DFT results

ordered Ge0.125Si0.875 (space group Pmm2, No. 25) by PBEsol on HSE06 bands + SOC (remark: doubtful) → electron mobility at 300 K (mean over directions) 800.3 cm²/(V s), electron mobility at 300 K (along the stress) 868.2 cm²/(V s), electron mobility at 300 K (across the stress, on average) 766.4 cm²/(V s), hole mobility at 300 K (mean over directions) 796.1 cm²/(V s), hole mobility at 300 K (along the stress) 789.8 cm²/(V s), hole mobility at 300 K (across the stress, on average) 799.2 cm²/(V s)
CdSbSe3 (space group R-3, No. 148) by LDA → lowest optical phonon at the zone centre (negative if imaginary) 28.29 cm⁻¹
Ba3GeOS4 (space group R3m, No. 160) by mBEEF → energy of formation -1.99 eV per atom
ordered Sn0.25Si0.75 (space group R3m, No. 160) by r2SCAN → density 3.581 g/cm³, mean distance to the nearest neighbour 2.416 Å, lattice constant a 4.046 Å, lattice constant c 19.92 Å, mean distance from the Sn site to its 4 nearest neighbours 2.549 Å
KAg3Se2 (space group P-3m1) by PBEsol → mean electron mass 0.32 electron masses
Rb2KAu3Bi2 (space group R-3m), at 3 GPa by HSE06 → calculated band gap 1.22 eV
Al6Ge5 (space group R-3c, No. 167) by HSE06 → volume 20.1 Å³ per atom
PbHgSSe (space group P3m1) by r2SCAN (remark: without LO-TO splitting) → top optical phonon 278 cm⁻¹